Calculated properties

InSbSeTe$_{2}$ (space group R3m), 2D form, layer number N = 1 | hybrid DFT (HSE06) | theoretical band gap 1.05 eV
CrN (space group P-6m2), (11-20) surface, 4.0 Å film | DFT (PBE) (remark: doubtful) | work function 4.31 eV
GeSi$_{5}$ (space group Imm2), (1 0 0) surface, H-terminated 7.8 Å slab | DFT (PBE) | ionization potential 4.58 eV
rutile-type SiO$_{2}$, neutral interstitial H, simulation box of 24 atoms | DFT (r2SCAN) | largest shift of a host atom 0.174 Å
Tl$_{6}$TaNbSe$_{8}$ (space group P-43m) | DFT (PBEsol) | volume 29.6 Å³ per atom
IrCuAl$_{4}$ (space group I422) | PET-MAD-S 1.6 (machine-learned potential) | energy of formation -0.46 eV per atom
V6PtSi (space group Pm-3), neutral Pt vacancy, 32-atom cell | DFT (PBE) | mean outward shift of the defect site's first shell of neighbours -0.048 Å | largest shift of a host atom 0.056 Å
H$_{2}$CrO$_{2}$ (space group Cmc2$_{1}$) | r2SCAN+rVV10 (remark: not the ground state) | mean electron mass 0.59 electron masses
ordered NiSi$_{0.25}$Ge$_{0.75}$ (space group Pm) | DFT (PBE) | density of states within about 0.4 eV of the Fermi level 0.307 states/eV per atom
Sc$_{4}$C$_{3}$ (space group R-3m), N dopant on a C site (6-fold site), x_N = 16.7% | DFT (LDA) | lattice constant a 3.667 Å | lattice constant c 27.01 Å | mean distance from the doped site to its 6 nearest neighbours 2.349 Å | change in volume per atom -1.697 %
CaZrO$_{3}$ (space group P3m1) | DFT (PBE) | theoretical band gap 3.41 eV
Cs$_{3}$BrI$_{2}$ (space group Cmmm), (1 0 0) surface, thickness t = 6.3 Å | PBE0@PBE | ionization potential 5.94 eV